Relaxed structures from a DFT study of N on O's site near the interface of amorphous SiO2 on amorphous InGaZnO4

They can include metastable forms and reference structures, such as a clean host or a free molecule. Learned potentials proposed many of the starting structures, and made any amorphous part.

A periodic cell (Ga40In40NO299Si70Zn40, charge +2, net moment 1 μB), relaxed in HSE06:
490
Lattice="11 11 0 -11 11 0 0 0 26.3236" pbc="T T T"
O 4.737 10.326 0.046
O -3.376 9.968 0.131
Si -1.679 10.097 0.056
Si 9.311 10.094 0.085
O -6.307 10.311 0.129
O -4.128 15.558 0.079
O 7.62 9.992 0.181
O -1.263 11.561 0.436
O 9.766 11.558 0.423
O -4.313 12.904 0.407
O 6.7 12.906 0.396
O 1.559 18.473 0.528
Zn 0.44 5.801 0.573
O 1.56 7.488 0.553
Zn -2.17 13.166 0.582
Zn 8.832 13.154 0.57
O -6.383 14.79 0.568
O 4.635 14.77 0.559
Zn 0.433 16.802 0.614
O 2.105 2.495 0.705
Ga -4.725 11.153 0.69
Ga 6.258 11.169 0.728
O 2.149 13.503 0.736
O -8.959 10.415 0.798
O 2.11 10.441 0.841
In -5.589 5.8 0.941
In 5.403 5.834 0.946
O -1.46 6.037 1.014
O -1.468 17.046 1.036
O -4.298 7.435 1.101
O 6.675 7.48 1.137
O -0.987 9.048 1.113
O -1.005 20.052 1.156
Zn 3.003 3.884 1.92
In -2.331 7.621 1.89
Ga 0.924 8.752 1.909
In -2.359 18.612 1.917
Ga 0.913 19.75 1.892
Zn 3.001 14.874 1.975
O -1.904 3.168 2.197
O 1.053 4.739 2.195
In -9.153 12.003 2.163
In 1.885 12.012 2.218
O -1.905 14.206 2.19
O 1.057 15.741 2.234
O -4.944 10.834 2.466
O 6.033 10.796 2.495
Zn -6.443 9.431 2.593
O 4.336 5.444 2.7
Zn 4.59 9.408 2.748
O 4.317 16.4 2.686
O -8.352 8.481 2.846
Ga -0.295 3.616 2.895
O 2.693 8.479 2.867
Ga -0.289 14.609 2.907
O -0.071 7.527 3.108
O -10.289 10.293 3.14
O 0.719 10.275 3.146
O -0.051 18.502 3.088
O 6.003 13.828 3.223
O -4.958 13.905 3.196
O -7.533 10.952 3.276
O 3.477 10.947 3.389
O 0.473 13.022 3.414
O -7.837 13.543 3.356
Zn -3.124 13.466 3.434
O 0.54 2.07 3.453
O 3.136 13.545 3.456
Zn 7.866 13.487 3.475
O -2.833 8.593 3.657
O 8.174 8.565 3.708
Zn 3.637 18.01 3.703
Zn 3.656 7.013 3.775
Ga 5.54 15.497 3.811
Ga -5.432 15.558 3.82
O -4.001 5.609 3.921
Zn 0.788 5.937 3.862
Zn -3.66 10.314 3.893
Zn 7.401 10.317 3.866
In -6.006 12.257 3.878
Zn 0.802 16.94 3.925
In 5.012 12.208 4.043
O -3.961 16.652 3.974
O -5.877 8.249 4.1
Ga 2.205 9.845 4.188
Ga -8.775 9.877 4.162
O 5.133 8.239 4.289
O -2.47 11.836 4.269
O 8.57 11.842 4.264
O -0.664 4.558 4.507
O -0.646 15.532 4.54
In -0.354 0.616 4.687
In -0.388 11.591 4.698
Zn -4.199 7.419 4.752
In -1.071 8.195 4.825
In -1.015 19.193 4.793
O 2.381 6.157 4.942
Zn 6.852 7.427 4.893
Ga -8.517 13.228 5.05
O 2.444 17.142 4.96
Ga 2.506 13.196 5.16
O 6.166 10.917 5.29
O -4.974 10.957 5.254
In -2.602 4.991 5.383
O -9.21 11.541 5.408
In -2.589 15.943 5.402
O 1.705 11.562 5.452
O 4.75 15.544 5.479
O -6.206 15.666 5.489
O 7.302 14.2 5.629
O -8.274 9.023 5.703
O 2.593 8.998 5.736
O -3.722 14.186 5.673
Zn -6.064 9.31 5.84
O -0.339 9.81 5.799
O -6.761 12.98 5.766
O -0.363 20.835 5.756
O -2.465 7.011 5.857
O 4.184 12.853 5.935
O -2.325 17.943 5.877
Zn 5.059 9.333 5.984
O 0.267 18.032 6.091
O 1.858 3.556 6.194
O 0.131 7.009 6.166
O -0.884 1.869 6.328
Zn -0.136 3.669 6.32
Ga 3.135 4.965 6.267
O -0.938 12.875 6.332
O 1.836 14.55 6.288
Zn -0.153 14.664 6.346
Ga 3.131 15.944 6.278
In -3.122 12.256 6.363
In 7.927 12.273 6.368
Ga 1.853 7.501 6.511
Ga 1.972 18.537 6.547
O -4.901 7.922 6.756
Ga 5.651 14.523 6.767
Ga -5.343 14.581 6.772
O 6.286 7.968 6.946
O -2.809 10.35 7.085
O -1.594 4.793 7.304
In -8.953 10.487 7.285
In 1.941 10.455 7.27
Ga -6.457 11.953 7.284
O 2.933 6.344 7.446
O 8.233 10.52 7.427
O -1.583 15.771 7.357
O 3.18 17.387 7.448
Ga -0.958 17.642 7.46
Ga -1.007 6.602 7.58
O 4.213 10.147 7.559
O -6.669 10.167 7.572
Ga 4.466 11.971 7.647
O 6.104 12.843 7.6
Zn -0.907 20.839 7.623
O -4.504 4.943 7.728
Ga -3.575 8.792 7.669
Zn -1.021 9.797 7.664
O -4.925 12.849 7.677
O -4.383 15.903 7.772
Ga 7.587 8.865 7.88
O 3.94 14.841 7.935
O -7 14.908 7.88
Zn -5.744 6.616 7.992
O 1.579 8.584 8.218
O -8.092 12.238 8.154
O 1.684 19.595 8.179
Zn -0.645 1.66 8.345
O 2.697 12.229 8.306
Zn -0.623 12.649 8.3
O -1.729 19.132 8.272
Zn 5.79 6.643 8.403
O -1.935 8.044 8.357
O 8.458 13.242 8.447
Ga 2.453 2.968 8.456
O -10.626 11.001 8.461
O 0.261 10.956 8.505
O -2.554 13.123 8.516
Ga 2.33 14.028 8.482
Ga -3.071 4.056 8.604
O 0.615 3.231 8.72
Ga -2.968 15.017 8.651
O 0.433 17.135 8.677
O 0.505 14.249 8.788
O 0.332 6.16 8.863
O -4.145 9.297 9.35
In 2.356 6.895 9.397
Ga 6.789 12.507 9.395
O -6.605 7.628 9.491
O 4.409 7.591 9.481
Ga -4.171 12.539 9.496
In 2.306 17.944 9.495
O 6.885 9.116 9.58
O 5.009 11.706 9.632
Ga -0.185 4.618 9.683
In -6.195 9.639 9.707
In 4.802 9.585 9.669
Ga -0.12 15.749 9.73
Zn -6.112 15.083 9.792
O 6.597 14.335 9.949
Zn 4.76 14.973 9.864
O -2.027 4.795 9.957
Zn 0.908 9.42 9.956
O -4.295 14.329 10.003
Zn 0.965 20.683 10.008
O -5.652 11.634 10.111
O -1.962 15.7 10.123
O -7.793 13.985 10.23
O 2.976 14.022 10.329
O -4.6 17.15 10.418
O 3.573 5.507 10.582
In -2.686 8.581 10.598
O -0.917 9.714 10.606
O 3.699 16.517 10.622
O -4.343 6.617 10.725
O 2.927 9.972 10.719
O -8.101 10.18 10.697
In 2.981 12.009 10.693
O 10.322 10.36 10.835
O 7.627 11.685 10.809
In 8.384 9.652 10.912
In -7.68 12.131 11.036
O 1.484 7.868 11.134
O 1.445 19.067 11.111
O -2.484 12.125 11.163
O 0.802 16.246 11.205
Ga -2.978 16.928 11.243
O 0.616 4.849 11.33
Ga 4.866 6.668 11.314
Ga -6.074 6.799 11.288
Ga -2.987 5.607 11.353
Ga -0.773 11.336 11.412
O -1.23 2.448 11.462
Zn 2.459 4.199 11.546
O 0.937 11.989 11.532
O -1.961 18.392 11.6
O -1.829 7 11.739
Zn 2.425 15.344 11.662
Ga -0.359 0.87 11.865
In 7.731 13.521 11.871
In -3.024 13.974 11.942
O 1.353 1.572 11.99
O -6.256 8.545 12.024
O 4.835 8.386 12.082
O 5.655 13.482 12.31
In 0.265 6.74 12.401
O -5.085 13.537 12.397
In 0.239 17.897 12.399
O -3.435 9.278 12.473
Zn -0.331 3.707 12.639
O -0.562 14.071 12.617
O -3.409 4.456 12.667
In 2.79 8.801 12.667
In -8.255 9.057 12.723
O -3.402 15.837 12.674
O 7.585 9.499 12.838
O 3.443 12.116 12.825
Zn -3.056 11.163 13.004
O 4.604 5.67 13.1
O -7.252 12.152 13.083
O 4.653 16.82 13.127
O -1.023 10.875 13.258
O 2.236 6.814 13.432
O 9.921 11.039 13.41
Si 4.951 12.493 13.411
O 2.503 4.115 13.476
Zn -2.456 7.877 13.518
Ga 5.812 9.127 13.534
Ga -5.177 9.187 13.452
O -4.934 11.091 13.531
Si -5.716 12.533 13.536
O 2.282 18.088 13.462
Zn -2.378 18.926 13.519
O 5.796 11.102 13.557
In 1.511 12.156 13.611
O 2.465 15.472 13.623
O -0.676 5.356 13.668
O -0.541 8.238 13.697
O -0.798 16.705 13.73
O -0.514 19.432 13.686
O 1.366 10.039 13.784
O -9.603 10.267 13.791
Zn 7.834 11.176 13.79
N -0.178 13.661 13.798
Si 3.158 5.559 13.917
O -2.806 12.988 13.904
In 5.881 15.138 13.913
In -9.05 12.905 14.013
In -5.029 15.239 13.982
Si 3.242 16.892 13.96
Si -0.214 9.736 14.111
O 8.2 13.026 14.07
O -0.122 2.564 14.182
Si -0.138 20.926 14.162
O 6.877 7.743 14.448
O -4.238 7.87 14.463
O 4.121 9.149 14.499
O -6.831 9.274 14.497
O 4.911 13.463 14.684
O -5.742 13.485 14.815
Si -1.627 13.472 14.855
Si -1.521 2.474 15.003
Zn 1.308 14.784 14.995
Si -1.203 5.369 15.191
Si -1.258 16.415 15.204
O -2.305 6.571 15.338
O -4.651 5.339 15.435
O -1.93 14.952 15.416
O 3.452 5.611 15.499
O -1.887 3.958 15.552
Si -3.935 6.725 15.598
O -0.705 9.954 15.635
O 1.923 13.001 15.585
O -4.577 16.332 15.587
O 3.474 16.88 15.568
Si -3.896 17.739 15.735
O -0.635 21.014 15.717
O -2.241 17.555 15.804
Si 4.06 9.72 16.034
O -1.171 12.489 16.043
O -8.825 12.962 15.975
Si -6.833 9.728 16.066
O 0.194 16.219 16.06
O 0.042 5.658 16.154
O 5.399 10.59 16.247
O -1.293 1.506 16.267
O 2.752 10.648 16.275
O -5.571 10.711 16.258
O -8.176 10.476 16.541
O 7.894 10.726 16.532
O -3.079 10.823 16.596
Si -1.487 10.987 16.603
Si 9.505 10.967 16.694
Si 2.422 12.123 16.887
Si 3.59 5.122 17.038
O 4.57 14.884 16.952
Si 3.72 16.231 17.034
O -4.219 7.301 17.077
O 6.575 7.501 17.05
O -6.574 8.492 17.062
O 4.125 8.552 17.131
O -6.582 14.764 17.103
Si -8.476 11.963 17.158
Si 6.498 11.186 17.252
Si -4.478 11.259 17.292
O 6.312 12.794 17.337
O -4.653 12.855 17.463
O 2.095 4.943 17.642
O 2.21 15.848 17.577
Si 0.669 16.353 17.638
Si 0.579 5.494 17.654
O 3.716 12.61 17.704
Si 4.986 13.6 17.819
Si -5.595 7.526 17.894
Si 5.186 7.571 17.878
O 4.41 6.172 17.959
O 1.245 12.113 17.98
O -7.184 12.425 18.036
Si -6.028 13.553 17.985
O -0.942 10.74 18.089
O 4.508 17.188 18.055
O 0.581 17.88 18.148
O 9.953 10.708 18.209
O -9.698 11.871 18.209
O 0.552 6.982 18.297
O -0.397 4.516 18.496
O -0.316 15.422 18.5
O 6.35 10.6 18.75
O -4.595 10.601 18.766
Si 0.021 11.713 18.942
Si -0.038 0.665 19.05
O -0.871 2.028 19.279
O -5.131 8.108 19.333
O 5.657 8.135 19.327
O -0.889 12.998 19.304
O 5.264 14.063 19.346
O -5.672 14.112 19.465
O 2.562 19.014 19.515
O 2.554 8.112 19.648
Si 1.104 18.325 19.62
Si 1.11 7.381 19.744
Si -0.649 3.54 19.758
Si -0.622 14.497 19.802
Si -5.157 9.633 19.916
Si 5.785 9.648 19.924
O -6.72 9.874 20.272
O 0.539 11.005 20.279
O 4.263 9.985 20.387
O 0.117 19.366 20.357
O 3.096 4.046 20.48
O 0.112 8.41 20.493
O -10.684 10.99 20.463
O 3.134 15.084 20.453
O 1.238 16.971 20.484
O 1.285 6.037 20.606
Si 4.706 14.814 20.647
O 0.641 3.515 20.717
O -1.912 4.049 20.651
O 0.69 14.451 20.73
Si -6.325 14.873 20.706
O -1.867 15.049 20.686
Si -7.702 8.71 20.789
O 5.247 5.379 20.889
Si 3.282 8.817 20.918
O 5.369 16.277 20.877
Si 1.74 4.591 21.131
Si 1.759 15.58 21.102
Si 0.6 9.746 21.28
O -4.366 9.844 21.297
O 6.672 9.797 21.251
Si 0.588 20.636 21.274
O -6.965 7.539 21.639
O -8.856 9.418 21.663
O 4.025 7.661 21.779
O 2.119 9.515 21.797
Si -5.961 6.345 22.046
O 4.945 13.925 21.971
Si 4.986 6.409 22.102
O -6.064 14.037 22.06
Si -2.201 3.977 22.237
Si -2.199 14.935 22.271
O -4.544 6.982 22.442
O 6.44 6.97 22.466
O -3.474 13.988 22.517
O 7.501 14.079 22.533
O -0.312 10.003 22.562
O 1.88 4.741 22.725
O 1.895 15.785 22.686
O -0.179 20.707 22.669
O -2.128 8.105 22.811
Si -4.345 10.395 22.832
Si 6.762 10.363 22.781
O -2.438 5.457 22.899
O 6.105 11.831 22.915
O -2.124 19.003 22.854
O -0.884 3.432 22.994
O 8.353 10.581 23.04
O -5.025 11.854 22.959
Si 6.093 13.428 22.99
Si -4.918 13.452 23.023
O -0.863 14.423 23.019
O -2.505 16.385 22.961
Si -3.127 6.9 23.172
O -2.773 10.645 23.159
Si -3.168 17.847 23.223
O 4.34 5.562 23.349
O 4.375 16.516 23.301
Si 9.427 9.439 23.387
Si -1.616 9.553 23.362
Si 2.9 5.051 23.92
O -5.004 9.378 23.878
O 6.122 9.37 23.858
Si 2.923 16.05 23.889
O 5.742 13.902 24.503
O -5.207 13.964 24.535
Si -0.465 3.457 24.557
Si -0.462 14.463 24.59
O 2.404 17.326 24.748
O 0.696 2.362 24.799
O 2.946 3.669 24.784
O 2.365 6.32 24.791
O -3.371 6.914 24.788
O 2.937 14.675 24.762
O -3.424 17.879 24.835
O -1.266 9.491 24.933
O 0.694 13.37 24.858
O -1.32 20.436 24.975
O -8.169 9.066 25.087
O 2.813 9.082 25.102
O -8.061 11.9 25.124
O 2.938 11.914 25.129
O -0.133 4.943 25.161
O -0.133 15.948 25.192
O -1.892 3.198 25.322
O -1.902 14.204 25.331
Si 2.2 2.351 25.41
Si 2.213 13.365 25.436
In -4.778 8.405 25.617
In 6.211 8.453 25.639
In -2.305 5.284 25.66
Si 2.756 7.576 25.74
In -2.313 16.278 25.693
Si 2.764 18.562 25.728
Si -7.885 10.461 25.901
Si 3.136 10.479 25.907
Si -5.068 14.241 26.117
Si 5.93 14.223 26.075
O -6.683 7.287 26.225
O 4.316 7.302 26.209
O -4.138 4.558 26.305

A periodic cell (Ga40In40NO299Si70Zn40, charge +1), relaxed in HSE06:
490
Lattice="11 11 0 -11 11 0 0 0 26.3236" pbc="T T T"
O -6.241 10.323 0.044
O 4.748 10.326 0.039
O -4.129 15.564 0.013
O -3.367 9.974 0.137
Si -1.672 10.093 0.062
Si 9.307 10.097 0.091
O 7.616 9.978 0.184
O -1.246 11.559 0.426
O 9.741 11.57 0.404
O -4.284 12.908 0.418
O 6.705 12.912 0.38
O 1.564 7.493 0.535
O 1.569 18.494 0.526
Zn -2.164 2.176 0.591
Zn 0.44 5.807 0.587
Zn -2.155 13.162 0.604
O -6.354 14.774 0.585
O 4.648 14.776 0.554
Zn 0.439 16.815 0.595
O 2.181 2.502 0.741
Ga -4.707 11.162 0.712
Ga 6.27 11.176 0.715
O 2.172 13.501 0.733
O -8.869 10.445 0.826
O 2.121 10.446 0.827
In -5.588 5.811 0.91
In 5.402 5.817 0.931
O -1.467 6.055 0.993
O -1.466 17.065 1.006
O -4.33 7.468 1.107
O 6.653 7.477 1.128
O -0.99 9.047 1.13
O -0.994 20.071 1.166
In -2.363 7.618 1.873
Ga 0.941 8.741 1.903
In -2.371 18.627 1.874
Ga 0.956 19.747 1.91
Zn 3.025 3.876 1.99
Zn 3.026 14.875 1.969
O -1.923 3.223 2.195
O 1.068 4.735 2.191
In -9.07 12.013 2.212
In 1.91 12.013 2.21
O -1.916 14.219 2.201
O 1.067 15.736 2.197
O -4.919 10.791 2.477
O 6.059 10.802 2.482
O 4.346 5.42 2.7
Zn -6.367 9.403 2.699
Zn 4.629 9.4 2.725
O 4.354 16.411 2.677
O -8.267 8.479 2.844
O 2.739 8.472 2.842
Ga -0.285 3.605 2.873
Ga -0.285 14.611 2.886
O -0.01 7.506 3.098
O -10.222 10.272 3.145
O 0.75 10.259 3.139
O 0.004 18.507 3.093
O -4.975 13.846 3.215
O 6.023 13.841 3.205
O 0.482 2.016 3.341
O 3.514 10.946 3.36
O -7.466 10.952 3.353
O 0.477 13.018 3.365
O 3.148 13.545 3.446
O -7.833 13.548 3.475
Zn -3.112 13.501 3.49
Zn 7.888 13.5 3.492
O -2.806 8.548 3.67
O 8.19 8.564 3.665
Zn 3.69 18.001 3.733
Zn 3.682 7.007 3.766
Zn 7.44 10.32 3.84
Ga -5.421 15.518 3.815
Ga 5.583 15.515 3.799
O -3.956 5.622 3.949
Zn 0.832 5.916 3.873
Zn -3.575 10.297 3.86
O -3.959 16.622 3.948
Zn 0.837 16.922 3.88
In -5.935 12.208 4.026
In 5.046 12.21 4.019
O -5.839 8.227 4.224
Ga 2.251 9.84 4.159
Ga -8.726 9.854 4.171
O 8.597 11.842 4.249
O 5.162 8.232 4.274
O -2.425 11.834 4.256
O -0.607 4.534 4.509
O -0.62 15.548 4.514
In -0.319 0.616 4.667
In -0.347 11.601 4.677
In -1.018 8.177 4.796
In -1.017 19.162 4.784
O 2.432 6.13 4.942
Zn -4.152 7.407 4.851
Zn 6.871 7.413 4.851
O 2.451 17.139 4.933
Ga -8.382 13.195 5.204
Ga 2.554 13.2 5.164
O -4.825 10.884 5.276
O 6.204 10.914 5.268
In -2.55 4.966 5.385
O -9.208 11.559 5.442
O 1.743 11.56 5.42
In -2.57 15.966 5.409
O -6.192 15.591 5.489
O 4.784 15.564 5.461
O -3.655 14.179 5.605
O 7.346 14.182 5.598
O -8.276 9.02 5.718
O 2.615 8.997 5.711
O -0.393 20.83 5.721
O -0.428 9.834 5.779
O -2.373 17.97 5.846
O -2.379 6.98 5.884
Zn -5.981 9.317 5.949
O 4.239 12.858 5.909
Zn 5.117 9.329 5.967
O -6.686 12.88 5.951
O 0.19 7.015 6.141
O 0.232 18.007 6.123
O -0.849 1.866 6.313
O 1.926 3.542 6.31
Zn -0.086 3.659 6.318
Ga 3.184 4.983 6.285
In 7.959 12.247 6.349
O -0.879 12.898 6.302
O 1.886 14.55 6.297
Zn -0.112 14.692 6.308
Ga 3.173 15.975 6.279
In -3.056 12.259 6.355
Ga 1.893 7.518 6.532
Ga 1.937 18.54 6.508
Ga 5.689 14.537 6.743
Ga -5.304 14.53 6.774
O -4.779 7.935 6.88
O 6.28 7.963 6.965
In 2.028 10.47 7.25
O -1.52 4.776 7.296
In -8.897 10.507 7.293
O -1.524 15.798 7.338
O -2.773 10.503 7.39
O 8.228 10.508 7.448
O 3.009 17.365 7.449
O 2.976 6.355 7.461
Ga -0.99 6.628 7.537
O 4.258 10.152 7.525
Ga -0.919 17.627 7.542
O -6.683 10.171 7.606
Ga 4.529 11.975 7.629
O 6.158 12.852 7.577
Zn -0.896 20.837 7.594
O -4.38 4.918 7.69
Zn -0.935 9.824 7.682
Ga -6.365 11.979 7.706
O -4.768 12.879 7.655
O -4.33 15.905 7.713
Ga -3.494 8.874 7.769
Ga 7.599 8.839 7.889
O -6.929 14.907 7.934
O 4.023 14.87 7.901
O 1.605 8.613 8.2
O 1.626 19.629 8.157
Zn -0.596 1.662 8.331
O -8.127 12.258 8.29
O 2.771 12.253 8.256
Zn -0.541 12.678 8.271
O -1.713 19.13 8.274
Zn -5.277 6.637 8.368
Zn 5.758 6.604 8.375
O -1.843 8.103 8.36
O 0.37 11.001 8.449
O 8.51 13.2 8.438
Ga 2.401 14.042 8.44
Ga 2.463 3.033 8.45
O -10.617 10.998 8.452
O -2.419 13.204 8.535
Ga -2.997 4.004 8.579
Ga -2.949 15.025 8.64
O 0.622 3.245 8.752
O 0.351 6.186 8.835
O 0.583 14.273 8.81
O 0.386 17.167 8.861
In 2.329 6.966 9.41
Ga 6.841 12.476 9.377
In 2.334 17.991 9.393
O 4.415 7.589 9.467
O -6.612 7.654 9.467
O -4.149 9.138 9.48
Ga -3.998 12.482 9.531
O 6.902 9.08 9.598
In 4.824 9.574 9.64
O 5.069 11.685 9.602
Ga -0.178 4.658 9.66
O -5.725 11.686 9.748
In -6.194 9.627 9.768
Zn 4.843 15.019 9.804
Ga -0.131 15.692 9.795
O -2.017 4.819 9.925
O 6.648 14.299 9.923
Zn -6.089 15.061 9.854
Zn 0.98 9.632 10.004
O -4.273 14.308 9.985
Zn 0.918 20.666 9.96
O -1.982 15.758 10.094
O -7.813 14.037 10.264
O 3.088 14.015 10.266
O -4.607 6.24 10.437
O -4.666 17.085 10.44
O 3.609 16.553 10.51
O 3.499 5.563 10.594
O -0.864 10.006 10.58
In -2.527 8.852 10.678
O 2.967 9.98 10.667
O -8.115 10.162 10.721
In 3.063 12.024 10.732
O 7.636 11.683 10.833
O 10.299 10.335 10.852
In 8.347 9.665 10.951
O -2.853 11.976 11.034
In -7.878 12.148 10.97
O 1.404 7.954 11.133
O 1.417 19.051 11.051
Ga -3.076 5.643 11.23
O 0.566 4.893 11.335
Ga 4.816 6.688 11.316
Ga -6.168 6.765 11.282
Ga -3.033 16.877 11.253
O 0.653 16.033 11.421
O -1.286 2.469 11.456
Ga -0.762 11.603 11.514
O 1.081 11.896 11.535
Zn 2.534 15.346 11.537
Zn 2.419 4.259 11.557
O -1.972 7.062 11.665
O -2.018 18.341 11.665
Ga -0.442 0.877 11.856
In 7.685 13.56 11.864
In -3.138 13.895 11.914
O 1.258 1.595 11.973
O -6.273 8.515 12.002
O 4.774 8.405 12.072
O -0.961 13.428 12.182
O -5.224 13.541 12.348
O 5.624 13.496 12.289
In 0.124 18.02 12.289
In 0.219 6.772 12.385
O -3.491 9.271 12.519
Zn -0.413 3.748 12.618
O -3.461 4.535 12.611
In 2.725 8.844 12.672
In -8.295 9.042 12.724
O -3.413 15.781 12.689
O 3.461 12.109 12.846
O 7.544 9.487 12.87
Zn -3.148 11.169 13.037
O -7.374 12.137 13.017
O 4.558 5.661 13.1
O 4.587 16.813 13.07
O -1.149 10.84 13.227
Zn 0.507 15.208 13.306
O 2.193 6.822 13.416
O 9.865 11.052 13.414
Si 4.948 12.514 13.423
O 2.212 18.062 13.401
O 2.448 4.134 13.488
Zn -2.528 7.841 13.527
Ga -5.233 9.17 13.457
Ga 5.724 9.166 13.527
O -5.057 11.083 13.458
Si -5.846 12.519 13.478
N -0.333 13.497 13.507
O 2.43 15.427 13.47
O 5.793 11.12 13.569
Zn -2.492 18.916 13.591
O -0.755 5.404 13.652
O -0.621 8.241 13.653
In 1.509 12.207 13.672
O -0.671 16.664 13.718
O -0.605 19.434 13.688
O 1.287 10.042 13.765
O -9.668 10.234 13.758
Zn 7.797 11.189 13.823
Si 3.117 5.579 13.924
O -2.943 13 13.931
In 5.855 15.171 13.893
Si 3.15 16.842 13.905
In 1.9 1.976 13.998
In -5.09 15.188 13.95
Si -0.287 9.745 14.078
O 8.166 13.06 14.05
O -0.168 2.61 14.165
Si -0.198 20.925 14.155
O 6.645 7.741 14.424
O -4.319 7.834 14.455
O 4.031 9.192 14.483
O -6.896 9.255 14.477
Si -1.627 13.452 14.736
O 4.961 13.486 14.689
O -5.882 13.455 14.768
Si -1.563 2.504 14.991
Si -1.252 5.397 15.188
Si -1.262 16.452 15.202
O -1.837 14.948 15.335
O -4.679 5.321 15.45
O -2.355 6.596 15.363
O -1.931 3.984 15.546
O 3.41 5.633 15.507
O 3.42 16.839 15.497
O -2.377 17.606 15.459
Si -3.994 6.721 15.613
O -0.769 9.933 15.61
O 1.914 12.796 15.571
O -4.655 16.273 15.565
Si -4.028 17.708 15.647
O -0.68 21.028 15.714
Si -6.9 9.721 16.047
O -1.203 12.487 15.955
O -8.902 12.972 15.966
O 0.007 5.661 16.143
Si 4.011 9.661 16.056
O -1.326 1.528 16.249
O 5.341 10.559 16.246
O -5.619 10.684 16.22
O -0.012 16.6 16.187
O -8.237 10.488 16.501
O 2.685 10.47 16.456
O -3.125 10.834 16.532
O 7.843 10.761 16.474
Si -1.529 11.009 16.551
Si 9.453 10.991 16.677
Si 2.365 12.019 16.892
O 4.423 14.85 16.941
Si 3.563 5.114 17.038
Si 3.591 16.212 16.987
O -4.297 7.322 17.075
O 6.617 7.393 17.059
O 4.18 8.43 17.069
O -6.666 8.494 17.053
Si -8.541 11.965 17.138
O -6.645 14.734 17.074
Si -4.519 11.241 17.245
Si 6.442 11.193 17.224
O 6.242 12.794 17.319
O -4.717 12.833 17.427
O 2.065 4.953 17.641
Si 0.545 5.494 17.644
O 2.102 15.958 17.597
O 3.677 12.526 17.703
Si 0.572 16.475 17.669
Si 4.889 13.578 17.794
Si -5.692 7.512 17.877
Si 5.222 7.499 17.877
O 4.426 6.108 17.986
O 1.217 12.086 18.027
O -7.247 12.411 18.023
Si -6.083 13.532 17.965
O 4.433 17.167 17.987
O -1.02 10.786 18.055
O 9.876 10.734 18.202
O -9.761 11.861 18.19
O 0.514 6.978 18.292
O 0.528 17.967 18.295
O -0.424 4.512 18.492
O -0.385 15.5 18.532
O -4.621 10.569 18.716
O 6.365 10.581 18.719
Si -0.048 11.733 18.933
Si -0.093 0.668 19.047
O -0.912 2.038 19.294
O -5.232 8.097 19.32
O 5.689 8.11 19.308
O -0.938 13.037 19.285
O 5.209 14.07 19.313
O -5.705 14.096 19.439
O 2.544 8.085 19.618
O 2.557 19.067 19.605
Si 1.092 7.372 19.732
Si 1.11 18.354 19.737
Si -0.66 3.548 19.765
Si -0.67 14.534 19.792
Si -5.172 9.626 19.891
Si 5.796 9.632 19.892
O -6.708 9.93 20.315
O 4.268 9.961 20.329
O 0.409 11.011 20.293
O 3.099 4.061 20.473
O 0.103 8.402 20.484
O -10.721 10.997 20.458
O 3.082 15.011 20.478
O 0.128 19.373 20.509
O 1.264 6.031 20.603
Si 4.668 14.821 20.619
O 1.282 16.997 20.582
O 0.648 3.505 20.7
O -1.894 4.081 20.688
O 0.628 14.475 20.739
Si -6.325 14.865 20.693
O -1.914 15.065 20.702
O 5.264 16.319 20.828
O 5.267 5.364 20.88
Si -7.696 8.782 20.856
Si 3.279 8.809 20.872
Si 1.736 4.589 21.123
Si 1.731 15.558 21.13
O -4.324 9.821 21.244
O 6.663 9.798 21.234
Si 0.58 9.746 21.265
Si 0.595 20.694 21.337
O -6.955 7.615 21.712
O 4.027 7.656 21.743
O -8.84 9.526 21.721
O 2.122 9.54 21.731
O 4.987 13.962 21.948
Si -5.988 6.363 22.037
O -6.064 14.022 22.044
Si 4.995 6.41 22.079
Si -2.175 3.971 22.275
Si -2.21 14.942 22.286
O -4.53 6.923 22.405
O 6.45 6.973 22.448
O -3.485 14 22.549
O -0.275 9.946 22.597
O 7.538 14.053 22.551
O 1.885 4.728 22.719
O 1.876 15.725 22.722
O -0.181 20.798 22.727
O -2.127 8.078 22.817
Si -4.314 10.373 22.782
Si 6.74 10.364 22.766
O -2.111 19.018 22.843
O -5.003 11.832 22.905
O 6.084 11.835 22.89
O -0.847 3.427 23.015
O -2.433 5.434 22.98
O 8.327 10.584 23.049
Si -4.927 13.428 23.015
Si 6.106 13.433 22.976
O -0.875 14.42 23.027
O -2.502 16.394 22.995
O -2.745 10.627 23.123
Si -3.143 6.89 23.188
Si -3.163 17.867 23.218
O 4.345 5.568 23.329
O 4.356 16.526 23.291
Si -1.605 9.525 23.367
Si 9.417 9.458 23.399
O -4.966 9.344 23.818
O 6.094 9.371 23.841
Si 2.904 5.064 23.908
Si 2.914 16.055 23.896
O -5.236 13.9 24.537
O 5.746 13.905 24.49
Si -0.438 3.463 24.584
Si -0.45 14.464 24.59
O 2.362 6.348 24.75
O 2.389 17.346 24.736
O 2.959 3.702 24.801
O -3.407 6.93 24.798
O 0.716 13.38 24.85
O 2.958 14.694 24.79
O -3.422 17.911 24.829
O 0.725 2.379 24.855
O -1.275 9.47 24.942
O -1.341 20.422 24.986
O -8.165 9.092 25.086
O 2.826 9.091 25.089
O -8.031 11.927 25.125
O 2.957 11.923 25.119
O -0.112 4.956 25.171
O -0.122 15.957 25.177
O -1.871 3.208 25.335
Si 2.24 2.375 25.443
Si 2.231 13.373 25.435
O -1.876 14.203 25.352
In -2.299 5.296 25.632
In -4.804 8.451 25.611
In 6.195 8.457 25.627
Si 2.757 7.583 25.72
In -2.306 16.285 25.661
Si 2.764 18.583 25.713
Si -7.841 10.485 25.895
Si 3.148 10.485 25.896
Si -5.055 14.226 26.107
Si 5.938 14.229 26.06
O -6.682 7.294 26.192
O 4.312 7.291 26.192
O -4.132 4.567 26.283
